DFT results

r2SCAN gives CuAl4 in C2/m an energy of formation of 0.0 eV per atom.
WC predicts that Pt$_6$FeCr in P4/mmm ((1+1) SL) (remark: doubtful: it includes the strain energy of another functional's geometry) has an energy of formation of -0.2 eV per atom.
HSE06 gives Pt5Pb in Cmmm (remark: doubtful: it includes the strain energy of another functional's geometry) an energy of formation of -0.1 eV per atom.
MS-PBEl predicts that PbAlAg$_2$La in I4mm ((3+3) SL) (remark: doubtful: it includes the strain energy of another functional's geometry) has an energy of formation of -0.4 eV per atom.
LDA predicts that SnAlTi$_6$ in P-6m2 ((1+1) SL) (remark: doubtful: it includes the strain energy of another functional's geometry) has an energy of formation of -0.3 eV per atom.
rSCAN gives FeCrSi$_2$ in Fm-3m (remark: doubtful: it includes the strain energy of another functional's geometry) an energy of formation of 0.0 eV per atom.
HSE06 predicts that SnCo$_2$Ca$_2$Si in P4mm ((1+1) SL) (remark: doubtful: it includes the strain energy of another functional's geometry) has an energy of formation of -0.2 eV per atom.
r2SCAN gives Ga3P2As in I-4m2 an energy of formation of -0.5 eV per atom.
PBEsol gives SnAlBaH in P3m1 an energy of formation of -0.5 eV per atom.
HSE06 predicts that CdMnCs$_2$Br$_6$ in P-6m2 ((2+2) SL) (remark: not the ground state) has an energy of formation of -1.6 eV per atom.
PET-OMat-S (machine-learned potential) gives Ga$_3$Rh$_2$Ir in P4/mmm an energy of formation of -0.6 eV per atom.
PBEsol predicts that Co$_2$Fe$_3$Mn$_3$ in Pmm2 ((1+1) SL) has an energy of formation of -0.1 eV per atom.